| compound | symmetry | system | theory | remark | work function Φ [eV] |
|---|---|---|---|---|---|
| CoMnS3 | P2_1/m | (010) surface, 11.4 Å thin film | r²SCAN | doubtful | 5.45 |
| Mn2RuSn | F-43m | (110) surface, 4.3 Å film | HSE06 | - | 4.25 |
| GeNbPt | P2_1/m | (010) surface, 3.9 Å thin film | r²SCAN | - | 4.55 |
| CoCrP | Pnma | (010) surface, 7.0 Å thin film | HLE17 | doubtful | 5.04 |